Within r2SCAN linear response, Ni$_{2}$SeS in P-6m2 is found to have a magnon bandwidth from linear-response theory of 326 meV, a paramagnetic Curie temperature θ$_{p}$ from linear-response theory of -551 K and a magnon velocity v$_{m}$ calculated by the linear-response method of 106.6 km/s. NaNiF3 in Pnma was studied in r2SCAN linear response, where its magnon bandwidth from linear-response theory equals 64 meV. Within r2SCAN linear response, FeF$_{3}$ in I4/mcm is found to have a magnon bandwidth from linear-response theory of 78 meV, a paramagnetic Curie temperature θ$_{p}$ from linear-response theory of -660 K and a magnon velocity v$_{m}$ calculated by the linear-response method of 27.2 km/s. Experiment gives FeF3 (rhombohedral, R-3c) a Curie-Weiss temperature of -610 K (single crystal). K2CoPdF6 in P4/mmm was studied in r2SCAN linear response, where its magnon bandwidth from linear-response theory equals 264 meV, its paramagnetic Curie temperature θ$_{p}$ from linear-response theory equals -505 K and its magnon velocity v$_{m}$ calculated by the linear-response method equals 44.9 km/s. chalcopyrite AgFeSe2 in I-42d was studied in r2SCAN linear response, where its magnon bandwidth from linear-response theory equals 143 meV, its paramagnetic Curie temperature θ$_{p}$ from linear-response theory equals -1138 K, its magnon velocity v$_{m}$ calculated by the linear-response method equals 60.3 km/s and its linear-response MFA antiferromagnetic transition temperature T_N equals 1136 K. CoCdH3 in Pm-3m was studied in r2SCAN linear response, where its magnon bandwidth from linear-response theory equals 637 meV, its paramagnetic Curie temperature θ$_{p}$ from linear-response theory equals -1494 K and its magnon velocity v$_{m}$ calculated by the linear-response method equals 183.2 km/s. Within r2SCAN linear response, KYCo$_{2}$O$_{5}$ in P4/mmm is found to have a magnon bandwidth from linear-response theory of 248 meV, a paramagnetic Curie temperature θ$_{p}$ from linear-response theory of -1739 K and a magnon velocity v$_{m}$ calculated by the linear-response method of 79.8 km/s. Ca3Fe2O5Br2 in I4mm was studied in r2SCAN linear response, where its magnon bandwidth from linear-response theory equals 125 meV, its paramagnetic Curie temperature θ$_{p}$ from linear-response theory equals -968 K and its magnon velocity v$_{m}$ calculated by the linear-response method equals 47.7 km/s.